Computed values

Pnma ScAlO3(100) on F-43m InP(110) was studied in r2SCAN+rVV10, where its W$_{sep}$ equals 0.61 J/m², its shortest nearest-neighbour distance across the interface equals 1.69 Å and its interfacial dipole shift equals -0.88 eV. Ir(111) on an YF$_3$(010) substrate was studied in r2SCAN+rVV10 with HSE06 band edges, where its Φ$_{Bn}$ equals 4.83 eV. crystalline Mo3TaN4 on amorphous ZrO2 with 4.5 O/nm² between them was studied in r²SCAN (remark: a learned potential made the glass; this method failed its lab check), where its effective work function (EWF) equals 4.792 eV. Within r2SCAN+rVV10, Pm-3m Ni3Si(100) on Pmmn Ag3Sn(001) is found to have a W$_{sep}$ of 3.22 J/m², a shortest nearest-neighbour distance across the interface of 2.45 Å and a contact potential difference (CPD) of 0.61 eV. Pd(111) on a LaScO$_3$(001) substrate was studied in r2SCAN+rVV10, where its interface distance d$_{int}$ equals 1.84 Å. Within r2SCAN+rVV10 with HSE06 band edges, Pm$\bar{3}$m NbO(110) on I4$_1$/amd ZrSiO$_4$(100) (remark: this method failed a lab check: a barrier's change between two metals on one substrate) is found to have a Φ$_{Bn}$ of 1.59 eV and a Φ$_{Bp}$ of 4.90 eV. Within r²SCAN, C54-TiSi$_2$(010)/Si(001) interface with Pt substituted for Ti (1.35×10¹⁴/cm²) (remark: another sort of site lies lower; an idealized interface; this method failed its lab check) is found to have an n-type Schottky barrier Φ$_{Bn}$ of 0.31 eV and a hole Schottky barrier height of 0.47 eV. the P$\bar{3}$m1 ZrS$_2$(0001)/I4/mmm Rb$_2$CaH$_4$(001) interface was studied in r2SCAN+rVV10 with HSE06 band edges, where its valence-band edge of ZrS$_2$ above that of Rb$_2$CaH$_4$ equals -0.95 eV and its conduction-band edge of ZrS$_2$ above that of Rb$_2$CaH$_4$ equals -3.71 eV. Within r2SCAN+rVV10, Pm-3m YbHg(110) on F-43m ScPtSb(110) (remark: this method failed a lab check: work of separation) is found to have a W$_{sep}$ of 1.91 J/m². Within r2SCAN+rVV10, F$\bar{4}$3m GaSb(100)/P4/nmm SnO(001) is found to have a W$_{sep}$ of 0.25 J/m², a shortest nearest-neighbour distance across the interface of 2.96 Å and an interfacial dipole shift of 0.45 eV. Within a dielectric-dependent hybrid+SOC, the interface of K$_{0.5}$Ag$_{0.5}$SbO$_3$ with SrSn$_{0.75}$Ge$_{0.25}$O$_3$, strained to BaGeO$_3$ (001) (remark: this method failed a lab check: barrier for electrons) is found to have a conduction-band edge of SrSn$_{0.75}$Ge$_{0.25}$O$_3$ above that of K$_{0.5}$Ag$_{0.5}$SbO$_3$ of 2.074 eV. Within r2SCAN+rVV10, P6$_3$/mmc WSe$_2$(0001)/P2/c LuTaO$_4$(010) is found to have a W$_{sep}$ of 0.29 J/m², a shortest nearest-neighbour distance across the interface of 3.04 Å and an interfacial dipole shift of -0.01 eV. NiSi(101)/Si(111) contact with N dopant atoms on interfacial Si sites (1.95×10¹⁴/cm²) was studied in HSE06 (remark: another sort of site lies lower; an idealized interface; the same calculation in r2SCAN failed its lab check), where its segregation energy relative to bulk silicon equals -2.33 eV, its interfacial segregation energy relative to bulk NiSi equals -4.41 eV, its solute partitioning energy from silicon into NiSi equals 2.08 eV and its ΔΦ$_{Bn}$ (doped − undoped) equals 0.29 eV. Within r2SCAN with hybrid band edges, amorphous Ba0.9Ga0.1O1.05 on 4H-SiC (remark: a learned potential made the glass) is found to have a valence band offset (barrier for holes) of 1.056 eV. Hg0.125Zn0.875Se/GaAs0.6875Sb0.3125 on GaAs(110) was studied in HSE06+SOC, where its valence-band edge of Hg$_{0.125}$Zn$_{0.875}$Se above that of GaAs$_{0.6875}$Sb$_{0.3125}$ equals -1.178 eV, its calculated band gap of Hg$_{0.125}$Zn$_{0.875}$Se equals 1.851 eV and its calculated band gap of GaAs$_{0.6875}$Sb$_{0.3125}$ equals 0.940 eV. the interface of β-Al$_{0.25}$Ga$_{1.75}$O$_3$ with β-Ga$_2$O$_3$, strained to β-In$_{0.25}$Ga$_{1.75}$O$_3$ ($\bar{2}$01) was studied in a dielectric-dependent hybrid+SOC (remark: this method failed a lab check: barrier for holes), where its valence-band edge of β-Al$_{0.25}$Ga$_{1.75}$O$_3$ above that of β-Ga$_2$O$_3$ equals 0.002 eV. Rh(111) on AlF3(01−12) (rhombohedral trifluoride structure) was studied in r2SCAN+rVV10 (remark: this method failed a lab check: a work of adhesion's change between two substrates), where its W$_{sep}$ equals 0.47 J/m², its interfacial work of adhesion (bounded above by 2γ of the metal) equals 0.47 J/m² and its contact angle equals 146 °. P31c Ge$_3$N$_4$(10$\bar{1}$0)/I$\bar{4}$2d CuInS$_2$(101) was studied in r2SCAN+rVV10, where its W$_{sep}$ equals 1.13 J/m², its shortest nearest-neighbour distance across the interface equals 2.06 Å and its interfacial dipole shift equals -1.24 eV. Within r2SCAN with HSE06 band edges, AuCu on GaN(10-10) (remark: this method failed its lab check) is found to have a Φ$_{Bn}$ of 1.49 eV and a Φ$_{Bp}$ of 1.66 eV. Within r2SCAN+rVV10 with HSE06 band edges, Cmcm HfGe$_2$(010) on Pnma Cs$_2$S(100) (remark: this method failed a lab check: a barrier's change between two metals on one substrate) is found to have a Φ$_{Bn}$ of 2.80 eV and a Φ$_{Bp}$ of 0.42 eV. Fm$\bar{3}$m TiN(100)/Pm$\bar{3}$m MgPd(110) was studied in r2SCAN+rVV10, where its W$_{sep}$ equals 1.66 J/m², its shortest nearest-neighbour distance across the interface equals 2.30 Å and its contact potential difference (CPD) equals -1.32 eV. B-for-Si substitution at the interface of an Ti(0001) film on 4H-SiC(0001) (3.05×10¹⁴/cm²) was studied in HSE06 (remark: a lone dopant may differ; an idealized interface; the same calculation in r2SCAN failed its lab check on Si and Ge), where its ΔΦ$_{Bn}$ (doped − undoped) equals 0.03 eV. Within HSE06+SOC, In0.75Al0.25As/In0.3125Al0.6875As0.5Sb0.5 on GaP0.0625Sb0.9375(001) is found to have a conduction-band edge of In$_{0.3125}$Al$_{0.6875}$As$_{0.5}$Sb$_{0.5}$ above that of In$_{0.75}$Al$_{0.25}$As of 0.804 eV, a valence-band edge of In$_{0.75}$Al$_{0.25}$As above that of In$_{0.3125}$Al$_{0.6875}$As$_{0.5}$Sb$_{0.5}$ of -0.166 eV, a calculated band gap of In$_{0.75}$Al$_{0.25}$As of 0.708 eV and a calculated band gap of In$_{0.3125}$Al$_{0.6875}$As$_{0.5}$Sb$_{0.5}$ of 1.347 eV. Ag(001) on a SrO(001) substrate was studied in r2SCAN+rVV10 (remark: this method failed a lab check: a work of adhesion's change between two substrates), where its W$_{sep}$ equals 0.72 J/m², its interfacial work of adhesion (bounded above by 2γ of the metal) equals 0.72 J/m² and its contact angle equals 117 °.